HSE06 gives Cd4PbS3Te2 [Cm] a theoretical smallest direct gap of 2.108 eV.
HISS predicts that C6H4ClBi3 [P-1] has a theoretical smallest direct gap of 1.051 eV.
HSE06 predicts that ilmenite-type ZnSiO3 [#148] (+3.6% uniaxial strain along [0001], other dimensions held) has a theoretical smallest direct gap of 5.594 eV, an energy relative to the unstrained cell of 10.19 meV/atom and a uniaxial stress, positive in tension of 9.602 GPa.
r²SCAN+D3(BJ) predicts that Ba4AsTe2Br [#139] has a theoretical smallest direct gap of 1.160 eV.